Computed values

SrCa2WN4 in Pmn21, orthorhombic by DFT (r2SCAN) => electronic permittivity 4.64, ionic permittivity 5.23, refractive index 2.16, birefringence 0.028, reflectance below the gap 0.134, electronic polarisability 18.3 Å³ per formula unit